bare Mo(110) versus amorphous SiO2 with 4.1 OH per nm², initial uptake of HfCl4 after the inhibitor (dimethylamino)trimethylsilane (100 Pa; a layer with a one-molecule gap in each cell wherever it stays), precursor at 10 Pa by transition-state theory on r2SCAN+rVV10 (no better than guessing on published processes) (remark: this method missed its lab check on sticking probabilities; first steps on ideal surfaces, not a film's selectivity; one patch of a glass that a learned potential made; the slab has a lower form; this approach missed its lab check on selectivity; uptake on Mo(110) may be too high; uptake on SiO2 may be too high) → log10 of the uptake rate on Mo(110) over that on SiO2 (150 °C) 1.5, log10 of the uptake rate on Mo(110) over that on SiO2 (250 °C) 2.0